Computed values

| Formula | System | Functional | Remark | Result |
|---|---|---|---|---|
| NH3* → NH2* + H* step on the (0001) facet of Ru precovered with 1.3 COD per nm² | 1.59 nm² cell, cod: 1,5-cyclooctadiene | harmonic transition-state theory on optB88-vdW//rev-vdW-DF2 | the same calculation in rev-vdW-DF2 missed its lab check on clean surfaces' barriers | log10 of the forward rate coefficient in s⁻¹ at 200 °C 1.2; log10 of the forward rate coefficient in s⁻¹ at 300 °C 3.2; log10 of the forward rate coefficient in s⁻¹ at 400 °C 4.7; log10 of the site-normalized backward rate constant in s⁻¹ at unit coverages, 300 °C 1.2 |
| Al(CH2CHCH2)(N(CH3)2)* decomposition to Al(CH2CHCH2)* and N(CH3)2* on the aluminum-terminated (100) surface of NiAl | - | harmonic transition-state theory on r2SCAN+rVV10//rev-vdW-DF2 | the same calculation in rev-vdW-DF2 missed its lab check on barriers | log10 of the forward rate coefficient in s⁻¹ at 200 °C 2.7; log10 of the forward rate coefficient in s⁻¹ at 300 °C 4.5; log10 of the forward rate coefficient in s⁻¹ at 400 °C 5.7; log10 of the site-normalized backward rate constant in s⁻¹ at unit coverages, 300 °C 3.8 |
| SiH2Cl2(ads) → SiHCl2(ads) + H(ads) on WSi2(112) (tetragonal, Si termination, F precoverage 14.5 nm⁻²) | A = 1.24 nm² | harmonic transition-state theory on optB88-vdW//rev-vdW-DF2 | the same calculation in rev-vdW-DF2 missed its lab check on clean surfaces' barriers; the surface itself rearranges; the layer rearranges into a lower form than its reference; the layer has a lower arrangement that the search missed; counts from the reactant's rearranged layer; may include a further rebuilding of the surface | log10 of the forward rate coefficient in s⁻¹ at 200 °C -3.3; log10 of the forward rate coefficient in s⁻¹ at 300 °C -0.6; log10 of the forward rate coefficient in s⁻¹ at 400 °C 1.2 |
| reaction CuH* → Cu* + H* on Al/Cu-terminated θ-CuAl2(101) | - | harmonic transition-state theory on optB88-vdW//rev-vdW-DF2 | the same calculation in rev-vdW-DF2 missed its lab check on barriers | log10 of the forward rate coefficient in s⁻¹ at 200 °C 12.0; log10 of the forward rate coefficient in s⁻¹ at 300 °C 12.2; log10 of the forward rate coefficient in s⁻¹ at 400 °C 12.3; log10 of the site-normalized backward rate constant in s⁻¹ at unit coverages, 300 °C 10.9 |
| reaction NiCp(NO)* → Ni(cyclo[CCHCHCHCH])(NO)* + H* on Si-terminated NiSi2(111) precovered with 15.6 Ni per nm² | A = 1.15 nm² | harmonic transition-state theory on optB88-vdW//rev-vdW-DF2 | the same calculation in rev-vdW-DF2 missed its lab check on clean surfaces' barriers; may be too fast, as any rise to the separated fragments isn't counted | log10 of the forward rate coefficient in s⁻¹ at 200 °C 6.5; log10 of the forward rate coefficient in s⁻¹ at 300 °C 7.7; log10 of the forward rate coefficient in s⁻¹ at 400 °C 8.5; log10 of the reactive sticking coefficient at 300 °C 0.0 |
| the reaction HfH(NH2)CpCl2* → HfH(NH2)Cl2* + (Cp)* on Hf/N-terminated HfN(100) | - | harmonic transition-state theory on r2SCAN+rVV10//rev-vdW-DF2 | the same calculation in rev-vdW-DF2 missed its lab check on barriers | log10 of the forward rate coefficient in s⁻¹ at 200 °C 4.3; log10 of the forward rate coefficient in s⁻¹ at 300 °C 5.8; log10 of the forward rate coefficient in s⁻¹ at 400 °C 6.8; log10 of the site-normalized backward rate constant in s⁻¹ at unit coverages, 300 °C 1.5 |
| Al(N(CH3)2)3* + ZrBr4* → Al(N(CH3)2)3Br* + ZrBr3* on Al-terminated D0_23 ZrAl3(110) | - | harmonic transition-state theory on r2SCAN+rVV10//rev-vdW-DF2 | the same calculation in rev-vdW-DF2 missed its lab check on barriers | log10 of the forward reaction rate per site in s⁻¹ at unit coverages and 200 °C -2.1; log10 of the forward reaction rate per site in s⁻¹ at unit coverages and 300 °C 0.7; log10 of the forward reaction rate per site in s⁻¹ at unit coverages and 400 °C 2.6; log10 of the site-normalized backward rate constant in s⁻¹ at unit coverages, 300 °C 9.7 |
| reaction Co(EtCp)2* → Co(EtCp)* + (EtCp)* on Si-terminated CoSi2(111) precovered with 16.1 Si per nm² | A = 1.49 nm² | harmonic transition-state theory on r2SCAN+rVV10//rev-vdW-DF2 | the same calculation in rev-vdW-DF2 missed its lab check on clean surfaces' barriers; DFT didn't follow the whole path; may be too fast, as any rise to the separated fragments isn't counted | log10 of the forward rate coefficient in s⁻¹ at 200 °C -3.0; log10 of the forward rate coefficient in s⁻¹ at 300 °C 0.0; log10 of the forward rate coefficient in s⁻¹ at 400 °C 2.1; log10 of the reactive sticking coefficient at 300 °C -5.1 |
| cyclo[CCH(O)CHCHCH]* + * → cyclo[CCHCHCHCH]* + O* over Cu(111) | - | harmonic transition-state theory on RPBE//rev-vdW-DF2 | - | log10 of the forward rate coefficient in s⁻¹ at 200 °C 4.9; log10 of the forward rate coefficient in s⁻¹ at 300 °C 6.3; log10 of the forward rate coefficient in s⁻¹ at 400 °C 7.3; log10 of the site-normalized backward rate constant in s⁻¹ at unit coverages, 300 °C 6.6 |
| Rh(acac)(CO)2* → Rh(acac)(CO)* + CO* (acac = acetylacetonate) on Rh(211) with a preadsorbed NH layer of 7.9 per nm² | 1.78 nm² cell, acac: acetylacetonate | harmonic transition-state theory on r2SCAN+rVV10//rev-vdW-DF2 | the same calculation in rev-vdW-DF2 missed its lab check on clean surfaces' barriers; the barrier may be too high, as the path starts above the reactants' lowest state; the layer rearranges into a higher form than its reference, and a lower one may exist; the slab's lower magnetic state isn't used; may be too fast, as any rise to the separated fragments isn't counted | log10 of the forward rate coefficient in s⁻¹ at 200 °C 9.7; log10 of the forward rate coefficient in s⁻¹ at 300 °C 10.3; log10 of the forward rate coefficient in s⁻¹ at 400 °C 10.7; log10 of the probability of reaction per impinging gas molecule at 300 °C, provided the layer does not block it 0.0 |
| the reaction NiCp(NO)* → Ni(Cp)* + NO* on Ni/Si-terminated NiSi(111) precovered with 2.6 N(CH3)2 per nm² | 1.16 nm² cell | harmonic transition-state theory on RPBE//rev-vdW-DF2 | the layer rearranges into a higher form than its reference, and a lower one may exist; an adsorbed state may be short-lived; may be too fast, as any rise to the separated fragments isn't counted; the reactant is unbound in this method, so this means little | log10 of the forward rate coefficient in s⁻¹ at 200 °C 6.0; log10 of the forward rate coefficient in s⁻¹ at 300 °C 7.2; log10 of the forward rate coefficient in s⁻¹ at 400 °C 8.1 |
| surface reaction MoCl5* + SiCl3* → MoCl4* + SiCl4* on the Si-terminated (10-11) surface of hexagonal MoSi2 | - | harmonic transition-state theory on optB88-vdW//rev-vdW-DF2 | the same calculation in rev-vdW-DF2 missed its lab check on barriers; the surface itself rearranges; further bonds break past the saddle | log10 of the forward reaction rate per site in s⁻¹ at unit coverages and 200 °C 3.0; log10 of the forward reaction rate per site in s⁻¹ at unit coverages and 300 °C 4.8; log10 of the forward reaction rate per site in s⁻¹ at unit coverages and 400 °C 6.0; log10 of the site-normalized backward rate constant in s⁻¹ at unit coverages, 300 °C 5.2 |
| reaction IrCp(CO)2* → Ir(cyclo[CCHCHCHCH])(CO)2* + H* on Ir(100) | - | harmonic transition-state theory on RPBE//rev-vdW-DF2 | an adsorbate's ring lies on the surface, and has nearly left its metal; it probably has a faster way to split | log10 of the forward rate coefficient in s⁻¹ at 200 °C 6.7; log10 of the forward rate coefficient in s⁻¹ at 300 °C 7.8; log10 of the forward rate coefficient in s⁻¹ at 400 °C 8.6; log10 of the site-normalized backward rate constant in s⁻¹ at unit coverages, 300 °C 1.2 |
| PtF6* + Si(CH3)3* → PtF5* + SiF(CH3)3* on Pt(111) | - | harmonic transition-state theory on optB88-vdW//rev-vdW-DF2 | the same calculation in rev-vdW-DF2 missed its lab check on barriers; the saddle is only one stage's, and another may be higher; a lower minimum lies just before the saddle; DFT didn't follow the whole path | log10 of the forward reaction rate per site in s⁻¹ at unit coverages and 200 °C 6.9; log10 of the forward reaction rate per site in s⁻¹ at unit coverages and 300 °C 7.8; log10 of the forward reaction rate per site in s⁻¹ at unit coverages and 400 °C 8.5 |
| loss of one H atom from adsorbed HCN to the surface, forming CN* and H*, on Al-terminated Ni2Al3(10-11) | - | harmonic transition-state theory on optB88-vdW//rev-vdW-DF2 | the same calculation in rev-vdW-DF2 missed its lab check on barriers | log10 of the forward rate coefficient in s⁻¹ at 200 °C -0.2; log10 of the forward rate coefficient in s⁻¹ at 300 °C 2.2; log10 of the forward rate coefficient in s⁻¹ at 400 °C 3.9; log10 of the site-normalized backward rate constant in s⁻¹ at unit coverages, 300 °C 4.8; log10 of the reactive sticking coefficient at 300 °C 0.0 |
| surface dissociation step SiHCl3* + * → SiCl3* + H* on Si/Ti-terminated Ti5Si3(0001) | - | harmonic transition-state theory on optB88-vdW//rev-vdW-DF2 | the same calculation in rev-vdW-DF2 missed its lab check on barriers; the program warned about an electronic state; it probably has a faster way to split | log10 of the forward rate coefficient in s⁻¹ at 200 °C 9.4; log10 of the forward rate coefficient in s⁻¹ at 300 °C 10.0; log10 of the forward rate coefficient in s⁻¹ at 400 °C 10.4; log10 of the site-normalized backward rate constant in s⁻¹ at unit coverages, 300 °C -2.0; log10 of the reactive sticking coefficient at 300 °C 0.0 |
| surface dissociation step AlHF2* + * → AlHF* + F* on Al/Ru-terminated RuAl(110) | - | harmonic transition-state theory on RPBE//rev-vdW-DF2 | - | log10 of the forward rate coefficient in s⁻¹ at 200 °C 7.8; log10 of the forward rate coefficient in s⁻¹ at 300 °C 8.7; log10 of the forward rate coefficient in s⁻¹ at 400 °C 9.4; log10 of the site-normalized backward rate constant in s⁻¹ at unit coverages, 300 °C 12.9; log10 of the reactive sticking coefficient at 300 °C 0.0 |
| CH3CHCH* → CH2CHCH* + H* on Al/Cu-terminated η2-CuAl(001) (axes b < c < a) | - | harmonic transition-state theory on optB88-vdW//rev-vdW-DF2 | the same calculation in rev-vdW-DF2 missed its lab check on barriers | log10 of the forward rate coefficient in s⁻¹ at 200 °C 2.2; log10 of the forward rate coefficient in s⁻¹ at 300 °C 3.9; log10 of the forward rate coefficient in s⁻¹ at 400 °C 5.2; log10 of the site-normalized backward rate constant in s⁻¹ at unit coverages, 300 °C 2.3 |
| reaction IrF* → Ir* + F* on Si-terminated IrSi(011) (axes b < a < c) precovered with 5.1 F per nm² | A = 1.57 nm² | harmonic transition-state theory on optB88-vdW//rev-vdW-DF2 | the same calculation in rev-vdW-DF2 missed its lab check on clean surfaces' barriers; the surface itself rearranges | log10 of the forward rate coefficient in s⁻¹ at 200 °C 7.2; log10 of the forward rate coefficient in s⁻¹ at 300 °C 8.0; log10 of the forward rate coefficient in s⁻¹ at 400 °C 8.6 |
| splitting of surface-bound CH3CH into surface-bound CH3C and one hydrogen adatom on the silicon/titanium-terminated (131) face of C54 TiSi2 (a-axis shortest, c-axis longest) | - | harmonic transition-state theory on optB88-vdW//rev-vdW-DF2 | the same calculation in rev-vdW-DF2 missed its lab check on barriers | log10 of the forward rate coefficient in s⁻¹ at 200 °C 5.4; log10 of the forward rate coefficient in s⁻¹ at 300 °C 6.8; log10 of the forward rate coefficient in s⁻¹ at 400 °C 7.7; log10 of the site-normalized backward rate constant in s⁻¹ at unit coverages, 300 °C 8.3 |
| decomposition of adsorbed CH3OH to adsorbed CH3 and adsorbed OH on Mo(321) with 7.2 preadsorbed Cl atoms per nm² | A = 1.11 nm² | harmonic transition-state theory on rev-vdW-DF2 | this method missed its lab check on clean surfaces' barriers | log10 of the forward rate coefficient in s⁻¹ at 200 °C 4.4; log10 of the forward rate coefficient in s⁻¹ at 300 °C 6.1; log10 of the forward rate coefficient in s⁻¹ at 400 °C 7.3; log10 of the site-normalized backward rate constant in s⁻¹ at unit coverages, 300 °C -7.5 |
| reaction Co(EtCp)2* + H* → Co(EtCp)* + EtCpH* on Co(0001) | EtCpH: 1-ethylcyclopentadiene | harmonic transition-state theory on optB88-vdW//rev-vdW-DF2 | the same calculation in rev-vdW-DF2 missed its lab check on barriers; the path may rise further; an H atom lies under the surface at this top, so a lower path may exist; only an estimate, as no saddle converged | log10 of the forward reaction rate per site in s⁻¹ at unit coverages and 200 °C -1.4; log10 of the forward reaction rate per site in s⁻¹ at unit coverages and 300 °C 1.0; log10 of the forward reaction rate per site in s⁻¹ at unit coverages and 400 °C 2.7; log10 of the site-normalized backward rate constant in s⁻¹ at unit coverages, 300 °C -5.2 |
| reaction CH3* → CH2* + H* on Al-terminated γ-TiAl(110) precovered with 10.2 CH3 per nm² | A = 1.37 nm² | harmonic transition-state theory on rev-vdW-DF2 | this method missed its lab check on clean surfaces' barriers; the surface itself rearranges; the layer rearranges into a lower form than its reference; the layer has a lower arrangement that the search missed; counts from the reactant's rearranged layer; the top may be too high, as its layer is in a higher form than the reactant's; may include a further rebuilding of the surface | log10 of the forward rate coefficient in s⁻¹ at 200 °C 9.5; log10 of the forward rate coefficient in s⁻¹ at 300 °C 10.1; log10 of the forward rate coefficient in s⁻¹ at 400 °C 10.5; log10 of the site-normalized backward rate constant in s⁻¹ at unit coverages, 300 °C 0.0 |
| reaction SiH4* + F* → SiH3* + HF* on Si-terminated PtSi(011) (axes b < a < c) precovered with 5.1 F per nm² | A = 1.58 nm² | harmonic transition-state theory on optB88-vdW//rev-vdW-DF2 | the same calculation in rev-vdW-DF2 missed its lab check on clean surfaces' barriers; it may split as it lands; the surface itself rearranges; the barrier may be too high, as the path starts above the reactants' lowest state | log10 of the forward reaction rate per site in s⁻¹ at unit coverages and 200 °C -9.7; log10 of the forward reaction rate per site in s⁻¹ at unit coverages and 300 °C -5.9; log10 of the forward reaction rate per site in s⁻¹ at unit coverages and 400 °C -3.2 |